Calculated properties

At the r2SCAN level, V_O+NH near the interface of amorphous Al2O3 on amorphous SiO2 (1.2 Å from interface 1 on the amorphous Al2O3 side) (remark: one site in one model; shallow levels aren't counted; the passivant doesn't stay bonded at the defect; a charge that is stable in HSE06 wasn't tried in r2SCAN) shows a stable charge with the Fermi level at the VBM of amorphous Al2O3 of 2 e and a stable charge with the Fermi level at the CBM of amorphous Al2O3 of 0.00 e.